Relaxed structures from a DFT study of the etch step (*Ge)2(*GeH)GeF + HCl(g) → (*Ge)2GeClF + *GeH2 (HCl breaking the Ge-Ge dimer bond) on Ge(100)-(2×1), with one H on each dimer atom

They can include metastable forms, forms that only their symmetry keeps from distorting, and reference structures, such as a clean host or a free molecule. Many lattices were held, and may come from another functional. Learned potentials proposed many of the starting structures, and made any amorphous part.

A slab (1 Cl, 1 F, 56 Ge and 24 H atoms), relaxed in r2SCAN+rVV10 with the first 32 atoms held:
82
Lattice="11.3135 0 0 0 11.3135 0 0 0 25" pbc="T T F"
H 3.677 0.849 6.007
H 9.331 0.846 6
H 4.808 1.98 6.007
H 10.467 1.982 6
H 0.846 3.674 6
H 6.505 3.677 6.007
H 1.982 4.811 6
H 7.637 4.808 6.007
H 3.674 6.503 6
H 9.334 6.505 6.007
H 4.811 7.639 6
H 10.465 7.637 6.007
H 0.849 9.334 6.007
H 6.503 9.331 6
H 1.98 10.465 6.007
H 7.639 10.467 6
Ge 2.828 0 6.937
Ge 8.485 0 6.937
Ge 0 2.828 6.937
Ge 5.657 2.828 6.937
Ge 2.828 5.657 6.937
Ge 8.485 5.657 6.937
Ge 0 8.485 6.937
Ge 5.657 8.485 6.937
Ge 1.414 1.414 8.352
Ge 7.071 1.414 8.352
Ge 4.243 4.243 8.352
Ge 9.899 4.243 8.352
Ge 1.414 7.071 8.352
Ge 7.071 7.071 8.352
Ge 4.243 9.899 8.352
Ge 9.899 9.899 8.352
Ge 11.293 0.019 9.763
Ge 8.512 2.801 9.765
Ge 2.803 2.857 9.763
Ge 0.019 5.636 9.76
Ge 5.636 5.677 9.763
Ge 2.852 8.459 9.763
Ge 8.462 8.508 9.761
Ge 5.678 11.295 9.759
Ge 4.242 1.418 11.09
Ge 7.073 4.239 11.093
Ge 9.901 7.076 11.092
Ge 1.413 9.893 11.094
Ge 9.905 1.411 11.266
Ge 1.411 4.249 11.262
Ge 4.241 7.063 11.264
Ge 7.07 9.901 11.255
Ge 2.829 0 12.453
Ge 5.658 2.827 12.465
Ge 8.491 5.653 12.459
Ge 0.007 8.477 12.47
Ge 0.009 2.829 12.726
Ge 2.815 5.662 12.736
Ge 5.648 8.492 12.713
Ge 8.489 11.304 12.722
Ge 1.502 1.333 14.015
Ge 6.993 1.478 14.015
Ge 4.283 4.138 14.026
Ge 9.832 4.325 14.023
Ge 7.17 7.031 14.006
Ge 9.985 9.815 14.02
Ge 4.155 9.976 14.015
Ge 1.336 7.156 14.05
Ge 6.227 5.092 15.166
Ge 5.136 0.511 15.281
Ge 3.363 2.266 15.304
Ge 7.988 3.322 15.277
Ge 10.783 6.184 15.303
Ge 9.027 7.96 15.298
Ge 2.297 9.032 15.297
Ge 0.528 10.793 15.276
H 5.523 0.123 16.726
H 8.311 2.998 16.744
H 8.619 8.346 16.737
H 2.684 8.697 16.75
H 0.142 11.183 16.721
H 2.983 2.627 16.752
H 11.129 5.796 16.756
F 5.806 5.53 16.867
H 4.141 5.625 17.21
Cl 2.837 5.66 17.278
